Computed values

[PBE] C2MnNb(10-10) slab in P63/mmc, #194, 12.2-Å-thick slab (remark: doubtful): N(E) within ~0.2 eV of E_F = 0.539 states/eV per atom
[PBE] NbWO4 in I-4m2, (100) surface, 6.0 Å film: N(E) within ~0.2 eV of E_F = 0.462 states/eV per atom
[PBEsol] HfRu2Sb2Zr(11-20) slab in R3m, #160, 6.6-Å-thick slab (remark: doubtful: the cell's symmetry or starting geometry may have kept it from a lower structure): N(E) within ~0.2 eV of E_F = 1.183 states/eV per atom
[PBEsol] MoW2 in Fmmm, #69: N(E) within ~0.2 eV of E_F = 0.514 states/eV per atom, mean Fermi velocity ⟨v_F⟩ = 7.447 10⁵ m/s
[r²SCAN] FeNi2 in I4/mmm: N(E) within ~0.2 eV of E_F = 0.645 states/eV per atom, mean Fermi velocity ⟨v_F⟩ = 4.664 10⁵ m/s, DOS spin polarization near E_F = -58.52 %, max. atomic spin moment m_s = 2.949 Bohr magnetons
[r²SCAN] Co2Mn(0001) slab in P-3m1, #164, 5.9-Å-thick slab (remark: doubtful): N(E) within ~0.2 eV of E_F = 1.373 states/eV per atom
[LDA] MoNTi(110) slab in I41md, #109, 5.9-Å-thick slab: N(E) within ~0.2 eV of E_F = 0.964 states/eV per atom
[PBE] Ag3Au(11-20) slab in R-3m, #166, 4.4-Å-thick slab (remark: doubtful: the k-mesh, or the interpolation on it, may be too coarse): N(E) within ~0.2 eV of E_F = 0.420 states/eV per atom
[PBEsol] Fe3Mn(11-20) slab in P-6m2, #187, 6.1-Å-thick slab (remark: doubtful): N(E) within ~0.2 eV of E_F = 2.061 states/eV per atom
[PBEsol] Co2Ru, (100) film, thickness ≈ 9 Å, indexed as {10-12} in the underlying hexagonal cell, Al substituted for the outermost Co: N(E) within ~0.2 eV of E_F = 1.241 states/eV per atom, DOS spin polarization near E_F = -5.42 %, max. atomic spin moment m_s = 1.291 Bohr magnetons
[PBE] TiSi, (010) film, about 10 Å thick: N(E) within ~0.2 eV of E_F = 0.691 states/eV per atom
[rVV10] GaBi (gallium bismide), (110) film, approximately 13 Å thick (remark: doubtful): N(E) within ~0.2 eV of E_F = 0.060 states/eV per atom
[WC] B2CoNi3(110) slab in Fmm2, #42, 3.6-Å-thick slab: N(E) within ~0.2 eV of E_F = 0.908 states/eV per atom, DOS spin polarization near E_F = -46.49 %, max. atomic spin moment m_s = 1.173 Bohr magnetons
[PBE] face-centered cubic titanium: N(E) within ~0.2 eV of E_F = 1.617 states/eV per atom, mean Fermi velocity ⟨v_F⟩ = 3.598 10⁵ m/s
[LDA] Ge2NiZr(100) slab in Pmn21, #31, 7.9-Å-thick slab: N(E) within ~0.2 eV of E_F = 0.448 states/eV per atom
[PBEsol] CsCl-type AlIr(110) slab, 6.3-Å-thick slab: N(E) within ~0.2 eV of E_F = 0.530 states/eV per atom
[r²SCAN] In2Pd, (010) film, approximately 7 Å in thickness, {100}-oriented in the parent tetragonal frame, gold in place of the outermost indium (remark: doubtful): N(E) within ~0.2 eV of E_F = 0.417 states/eV per atom
[PW91] ThCr2Si2-type As2BaPd2(100) slab, 6.8-Å-thick slab (remark: doubtful): N(E) within ~0.2 eV of E_F = 0.573 states/eV per atom
[PBEsol] L12 Au3Cu(111) slab, 4.6-Å-thick slab (remark: doubtful): N(E) within ~0.2 eV of E_F = 0.240 states/eV per atom
[r²SCAN] CaGe2Pd2(100) slab in I4/mmm, #139, 6.4-Å-thick slab: N(E) within ~0.2 eV of E_F = 0.522 states/eV per atom
[PBE] CoAs in Pnma, (001) surface, 8.8 Å film: N(E) within ~0.2 eV of E_F = 0.510 states/eV per atom, max. atomic spin moment m_s = 0.001 Bohr magnetons
[rev-vdW-DF2] CoPW(010) slab in Pnma, #62, 7.4-Å-thick slab: N(E) within ~0.2 eV of E_F = 0.952 states/eV per atom
[PBEsol] AuInSn(11-20) slab in R-3m, #166, 7.0-Å-thick slab (remark: doubtful): N(E) within ~0.2 eV of E_F = 0.441 states/eV per atom
[r²SCAN] CuS2Zn(11-20) slab in P3m1, #156, 5.6-Å-thick slab: N(E) within ~0.2 eV of E_F = 0.468 states/eV per atom